formula, symmetry, case, functional, remark, result, measured
Mo2Ru2CN, Imm2, -, PET-OMAD-S (machine-learned potential), without LO-TO splitting, top zone-centre optical mode 620 cm-1, -
chalcopyrite AgGaS2, -, -3% isotropic strain within the (110) plane, r2SCAN meta-GGA, -, calculated minimum vertical band gap 1.689 eV, unstrained AgGaS2 (I-42d): band gap 2.73 eV (direct)
In2Ga2BAs5, I-4m2, -, HSE06 hybrid DFT, -, volume per atom 22.9 Å³ per atom, -
TaVPd2, P4mm, -, RPA@r2SCAN, -, mixing energy relative to TaPd and VPd in the P4/nmm structure 6.147 meV/atom, -
MoRu2Ni, P4/mmm, -, HSE06 hybrid DFT, -, θD^el 537.2 K, -
Cr2Ta2C3, C2/m, +2% biaxial strain in the (010) plane, r2SCAN meta-GGA, -, average DOS within approximately ±0.2 eV of the Fermi level 0.460 states/eV per atom; elastic strain energy 15.01 meV/atom; mean in-plane stress σ∥ (positive = tensile) 10.77 GPa, -
Cu2CrInO4, C2/m, -, HSEsol, not the ground state, maximum local spin moment 2.903 μ_B, -
V2Rh3, Immm, -, HSE06 hybrid DFT, -, θD^el 439.0 K, -
Cd3Sb2S4Te2, R-3m, -, rVV10, -, volume per atom 25.5 Å³ per atom, -
MgGa2SeS2Te, P1, -, DFT-LDA, -, me* 0.19 m_e, -
MgAg2SnSe4, P-42m, -, WC, -, average DOS within approximately ±0.2 eV of the Fermi level 0.089 states/eV per atom, -
MgCdSeTe, Cc, -, DFT (PBEsol), -, formation energy from the elements -0.74 eV atom⁻¹, -